r²SCAN predicts that Ag2Al2SeS3 (C2) has a bulk elastic modulus of 67 GPa.

r²SCAN predicts that PbIn2O5 (Pnma) has a bulk elastic modulus of 121 GPa.

r²SCAN predicts that NiTaO4 (P2/c) has a bulk elastic modulus of 204 GPa.

r2SCAN+rVV10 predicts that zirconium triselenide (P2_1/m) has a bulk elastic modulus of 38 GPa.

r²SCAN predicts that Pd5TlP (P4/mmm) has a bulk elastic modulus of 161 GPa.

r²SCAN predicts that Fe2Co5Ge (Pbam) has a bulk elastic modulus of 187 GPa.

PBEsol predicts that YNiAl4 (Cmcm) has a bulk elastic modulus of 99 GPa.

r²SCAN predicts that Zr3Al2O (P4/mbm) has a bulk elastic modulus of 123 GPa.

r²SCAN predicts that Mn6AlGe (C2/m) has a bulk elastic modulus of 76 GPa.

r²SCAN gives T2-Nb5SiB2 a bulk elastic modulus of 227 GPa.

r²SCAN predicts that wurtz-stannite AgCd2GaS4 has a bulk elastic modulus of 63 GPa.

r2SCAN+U gives HfV2O6 (Pbcn) a bulk elastic modulus of 185 GPa.

r²SCAN predicts that potassium fluorochromate (P1) has a bulk elastic modulus of 25 GPa.

r2SCAN+U gives Li2Co(CO3)2 (P2_1/c) a bulk elastic modulus of 70 GPa.

r²SCAN predicts that Ta5Re3 (P4/mmm) has a bulk elastic modulus of 273 GPa.

r²SCAN gives ZnBe3Se4 (I-42m) a bulk elastic modulus of 76 GPa.

r2SCAN+U predicts that Li4Mn3O8 (C2/m) has a bulk elastic modulus of 115 GPa.

r²SCAN predicts that pyrochlore lutetium titanate has a bulk elastic modulus of 211 GPa.

r2SCAN+rVV10 predicts that La4Bi3Te (I4/mmm) has a bulk elastic modulus of 55 GPa.

r²SCAN gives ordered Mg0.25Hg0.75S (I-42m) a bulk elastic modulus of 59 GPa.

r²SCAN predicts that Sc3RhZn2 (Cmmm) has a bulk elastic modulus of 99 GPa.

r²SCAN gives Gd4AsSe3 (I4/mmm) a bulk elastic modulus of 79 GPa.

r2SCAN+rVV10 predicts that Ba3InAs3 (Pnma) has a bulk elastic modulus of 35 GPa.

r2SCAN+rVV10 gives La2NiSi (Pmc2_1) a bulk elastic modulus of 66 GPa.

r2SCAN+rVV10 predicts that Li2CdI4 (Pnma) has a bulk elastic modulus of 18 GPa.

r²SCAN gives Mn2GaB2 (Cmmm) a bulk elastic modulus of 137 GPa.

r²SCAN predicts that La3ZnO (Cmcm) has a bulk elastic modulus of 56 GPa.

PBEsol predicts that α-TiAu has a bulk elastic modulus of 163 GPa.

r2SCAN+rVV10 gives tritin tetroxide (P2_1/c) a bulk elastic modulus of 42 GPa.

r2SCAN+rVV10 gives Hg2TeO5 (Pna21) a bulk elastic modulus of 97 GPa.

r²SCAN gives Mg5Rh6Ge (Immm) a bulk elastic modulus of 141 GPa.

r²SCAN predicts that MgTiN2 (P2/c) has a bulk elastic modulus of 198 GPa.